Calculated properties

crystal	space group	case	theory	result
zinc-blende silicon carbide	-	Cu at the Si position	DD-RSH-CAM	distance from the Cu atom to its nearest neighbour, C (charge +1) 2.02 Å; displacement of the Cu atom from the lattice site (charge +1) 0.02 Å; distance from the Cu atom to its nearest neighbour, C (charge 0) 2.02 Å; displacement of the Cu atom from the lattice site (charge 0) 0.01 Å; distance from the Cu atom to its nearest neighbour, C (charge -1) 1.98 Å; displacement of the Cu atom from the lattice site (charge -1) 0.11 Å
carbon	Fd-3m	Cu in an interstitial position	HSE06	distance from the Cu atom to its nearest neighbour, C (charge +1) 1.72 Å; distance from the Cu atom to its nearest neighbour, C (charge 0) 1.67 Å; distance from the Cu atom to its nearest neighbour, C (charge -2) 1.71 Å